DFT results

alpha-Al₂O₃, vacant oxygen site complexed with gallium at the aluminum position (Va(O)–Ga(Al)), overall spin moment 0 μB when the defect charge is 0, 1 μB when it is -1 by HISS (remark: such values missed their lab check) → Franck-Condon photoionization energy for electron release from charge -1 3.32 eV, vertical optical emission energy, defect to valence band, charge -1 before capture 6.13 eV